Simulation summary

LAK on r2SCAN geometries gives ZnO (P63mc) with Br on 6.25% of the O sites (2.6×10²¹ cm⁻³) (periodic array of neutral dopants, at the undoped r2SCAN lattice, no spin-orbit coupling) (remark: the same calculation in HSE06 missed its lab check) a calculated change in the band gap (undoped host with as many electrons in jellium) of -0.026 eV, a rise of the absorption edge (undoped host with as many electrons in jellium) of 1.948 eV, an optical effective mass (undoped host with as many electrons in jellium) of 0.579 m_e and a unscreened plasma energy (undoped host with as many electrons in jellium) of 2.51 eV.
RPBE gives calcium nickel nitride in P4$_2$/mmc, #131 a lattice constant a of 3.5868 Å and a lattice constant c of 7.1829 Å. In experiments on it, a = 3.581, c = 7.01 Å.
RPBE//r2SCAN+rVV10 gives hydroxylated wurtzite ZnO(0001) with 5.6 nm⁻² bridging OH, dosed to an adsorbed HCl coverage of 0.9 nm⁻² (1.08 nm² cell) (remark: a rebuilt layer, which a real surface needn't reach; the polar slab has an unscreened field) a shift of the vacuum level from the unmodified surface (against the potential deep in the slab) of 1.25 eV.
ωB97M-V//r2SCAN+rVV10 predicts that the etch reaction NiCl2(s) + 2 HCOOH(g) → Ni(HCOO)2(g) + 2 HCl(g) of crystalline NiCl$_2$ in R-3m (remark: only r2SCAN+rVV10 has a lab check's verdict; another spin state is close in energy) has an overall reaction energy per atom removed of 2.94 eV.
r2SCAN gives a Zn atom (bonded to 3 O and 1 H; to 4 O without the defect; 1.72 Å from the defect) at interstitial H (charge -1; as H on metal; nearest metals Zn at 1.7 Å, Zn at 1.7 Å, Zn at 2.7 Å, In at 2.9 Å and Zn at 3.0 Å) in a-In–Ga–Zn–O with cation ratio In:Ga:Zn = 1:1:2 (remark: not checked against measurements; a learned potential made the glass; usually not the lowest form at this charge; without the cell's charged background, about 0.2 eV higher per unit of positive charge; with the core hole its sign may differ) an initial-state Zn 1s binding-energy shift (relative to its element's mean in the defect-free film) of -0.25 eV and an initial-state Zn 1s binding-energy shift (relative to the same atom without the defect) of -0.03 eV.
ωB97M-V/SMD//B3LYP-D4 gives the fourth transition state in the aqueous cleavage of the Ge-O bond of GeCl3-OGeH3 (a cluster model of GeO2) by HF with H3O⁺ (3 further explicit waters, etchant at 1 mol/L, its parts already together, associative path; at this point: Ge-O breaks and H transfer) a Ge-O Wiberg bond order (bond to the leaving group) of 0.07, an intrinsic atomic orbital charge on the central Ge of 1.30 e and an intrinsic atomic orbital charge on the leaving O of -0.73 e.
r2SCAN+rVV10 predicts that the reaction Hf(OtBu)4 → Hf(OtBu)3* + OtBu* (Hf(OtBu)4 = tetrakis(tert-butoxo)hafnium) at a full inhibitor layer of bis(dimethylamino)dimethylsilane (bound by SiMe2(NMe2)2 → SiC6H17N2* + ½ H2; 1.9 per nm²), less one molecule per cell, on clean Ru(0001) (1.57 nm² cell) has a reacting Hf-O distance at the transition state of 3.27 Å and a reacting O-Ru distance at the transition state of 2.14 Å.
RPBE predicts that V$_{Cu}$-mediated Mo$_{Cu}$ diffusion in fcc copper (path: the lowest for long-range travel) (remark: a rival form or path lies close; the same calculation in PBEsol missed its lab check) has a lowest principal value of the saddle's elastic dipole less the ground state's orientation average (positive if it expands the crystal) of -5.1 eV, a middle principal value of the saddle's elastic dipole less the ground state's orientation average (positive if it expands the crystal) of 0.5 eV and a highest principal value of the saddle's elastic dipole less the ground state's orientation average (positive if it expands the crystal) of 4.5 eV.
r2SCAN-D4//ωB97X-D3(BJ) predicts that the reaction ScBr$_3$(g) + SiH$_4$(g) → Sc(SiH$_3$)Br$_2$(g) + HBr(g) (remark: not checked against measurements) has a reaction enthalpy at 298 K of 226.9 kJ/mol.
r2SCAN predicts that an O atom (bonded to 2 In and 2 Zn at 2.08 to 2.21 Å) in amorphous ternary oxide containing indium and zinc in a mole ratio of 1 to 1 (defect-free, quenched sample 3) (remark: such values missed their lab check; a learned potential made the glass) has a quadrupole coupling C_Q of ¹⁷O of 1.55 MHz and a field-gradient asymmetry η of 0.38.
r2SCAN-D4//ωB97X-D3(BJ) predicts that the formation of the Ta(OH)$_2$⁺/OH⁻ ion pair in electron collisions with free Ta(OH)$_3$ molecules (remark: not checked against measurements; a ground state's spin is unsure) has a thermochemical threshold energy at 0 K of 10.40 eV.
r2SCAN+rVV10 gives the reaction Si-N + H2 → Si-H + H-N of one molecule with one Si-N bond in amorphous SiN:H network in which H makes up 20% of the atoms (Si$_{44}$N$_{62}$H$_{26}$ cell) (at one 1.71 Å bond picked as typical, with the attacked Si bonded to 4 N, and the leaving N to 3 Si at angles of 111° and 131° to the bond, with the molecule beside it, before it reacts) (remark: the glass is a bond-switching model) a distance from the attacked Si to the leaving N of 1.71 Å, a distance from the attacked Si to the molecule's attacking H of 4.54 Å, a distance from the molecule's attacking H to the transferred H of 0.74 Å and a distance from the leaving N to the transferred H of 5.75 Å.
r2SCAN gives an interstitial Cu atom in zinc-blende GeSi in F$\bar{4}$3m, #216 (remark: the spin is unsure; a lower state may be missing) a unpaired electrons (charge +1) of 0.0, a unpaired electrons (charge 0) of 1 and a local moment on the Cu atom (charge 0, in its PAW sphere) of 0.12 μB.
B3LYP-D4/C-PCM predicts that the fourth transition state in the aqueous cleavage of the Si-N bond of Si(SiH3)(NH2)2-NHSiH3 (a cluster model of silicon-rich nitride) by water (helped by H3PO4) (3 further explicit waters, etchant at 1 mol/L, associative path; at this point: H transfer) has a Si-N distance (bond to the leaving group) of 2.013 Å and a magnitude of the imaginary frequency of 918 cm-1.
r2SCAN+rVV10 predicts that the reaction OctPO3H2 → C8H18O3P* + H* (by C-H scission; OctPO3H2 = octylphosphonic acid) on bare W(110) (1.48 nm² cell) (remark: crowded by its periodic images) has a C-H distance at the transition state (a bond that the reaction breaks) of 1.39 Å and a lower bound on the transition state's imaginary frequency of 985 cm-1.
PBEsol on rescaled r2SCAN geometries gives cleavage on the (01-12) plane of lithium niobate in R3c, #161 (LiNbO3-type structure, cut between atomic planes 0.98 Å apart, with Li outermost on one side and O on the other) (remark: not checked against measurements) a peak traction (in rigid separation, estimated at r2SCAN's peak opening) of 18.7 GPa.
LAK on r2SCAN geometries gives an O atom (bonded to 2 In and 2 Zn; 3.08 Å from the defect) at an O vacancy (charge 0; the missing O was bonded to 3 In and 1 Ga; nearest metals Ga at 1.8 Å, In at 2.0 Å, In at 2.4 Å, In at 2.5 Å and Ga at 3.5 Å) in a-In–Ga–Zn–O with cation ratio In:Ga:Zn = 2:1:2 (remark: such values missed their lab check; a learned potential made the glass) a quadrupole coupling C_Q of ¹⁷O of 1.92 MHz.
r2SCAN+rVV10 gives polar Pca2₁ Hf$_{0.5}$Zr$_{0.5}$O$_2$ containing In on 18.8% of cation sites together with compensating O-site vacancies on 4.69% of O sites (stress-free, one quasi-random Hf13Zr13In6O61 cell) (remark: the polar phase is strongly distorted; a more distorted form of the stress-free polar phase is lower) a volume per cation site of 33.68 Å³ and a mean polar displacement of the anions from their fluorite sites of 0.186 Å.
transition-state theory on optB88-vdW//r2SCAN+rVV10 (no better than guessing on published processes) predicts that the initial uptake of bis(cyclopentadienyl)ruthenium after the inhibitor bis(dimethylamino)dimethylsilane (100 Pa; a layer with a one-molecule gap in each cell wherever it stays) on bare (100)-oriented TiN relative to amorphous Si$_3$N$_4$ with surface group densities of 4.3 nm⁻² for NH$_2$ and 4.3 nm⁻² for NH (precursor at 10 Pa) (remark: r2SCAN+rVV10 missed its lab check on sticking probabilities; first steps on ideal surfaces, not a film's selectivity; one patch of a glass that a learned potential made; the slab has a lower form; this approach missed its lab check on selectivity; uptake on TiN(100) is rough) has a log10 of the uptake rate on TiN(100) over that on Si3N4 (150 °C) of 17.2 and a log10 of the uptake rate on TiN(100) over that on Si3N4 (250 °C) of 14.1.
r2SCAN gives an O atom (bonded to 2 In and 2 Zn; 2.60 Å from the defect) at an O vacancy (charge +2; the missing O was bonded to 1 In, 1 Ga and 2 Zn; nearest metals Zn at 2.1 Å, Zn at 2.1 Å, In at 2.4 Å, Ga at 2.6 Å and In at 3.0 Å) in a-In–Ga–Zn–O with cation ratio In:Ga:Zn = 2:1:3 (remark: not checked against measurements; a learned potential made the glass; without the cell's charged background, about 0.2 eV higher per unit of positive charge; with the core hole its sign may differ) an initial-state O 1s binding-energy shift (relative to its element's mean in the defect-free film) of -0.30 eV and an initial-state O 1s binding-energy shift (relative to the same atom without the defect) of 0.18 eV.
PBE0-D3(BJ)//ωB97X-D3(BJ) predicts that the gas-phase DI process e⁻ + Si(SiH$_3$)F → 2e⁻ + SiF⁺ + SiH$_3$ (remark: not checked against measurements) has a thermochemical threshold energy at 0 K of 9.87 eV.
optB88-vdW//r2SCAN+rVV10 gives the reaction SiCl4 → SiCl3* + Cl* on amorphous Si2N2O with 1.7 NH2, 3.4 OH and 3.4 NH per nm² (1.18 nm² cell) (remark: not checked against measurements; its edge-sharing tetrahedra may be unusually reactive; one patch of a glass that a learned potential made; the slab has a lower form) a reaction energy (from the separated reactants to the adsorbed products) of -1.39 eV.
a collision-limit estimate on PBE0-D3(BJ) gives the gas-phase reaction Ti(NMe2)3(OCH2CF3) → Ti(NMe2)3 + OCH2CF3 (remark: not checked against measurements) a log10 of an upper bound on the high-pressure rate constant in s⁻¹ (200 °C) of -28.2, a log10 of an upper bound on the high-pressure rate constant in s⁻¹ (300 °C) of -19.7 and a log10 of an upper bound on the high-pressure rate constant in s⁻¹ (400 °C) of -13.8.
r2SCAN on r2SCAN+rVV10 geometries predicts that the reaction Si-CH3 + H2 → Si-H + CH4 of one molecule with one Si-CH3 bond in hydrogenated amorphous silicon carbide (SiC:H) with 42% H (modelled as Si40C44H60) (at one 1.88 Å bond picked as typical, with the attacked Si bonded to 4 C, and the leaving C to 3 H and 1 Si at angles of 109°, 112° and 113° to the bond) (remark: the same calculation in r2SCAN+rVV10 missed its lab check on reaction energies; the glass is a bond-switching model) has a reaction energy (from the free gas and the empty glass, with the by-product removed to the gas, negative if favourable) of -0.32 eV.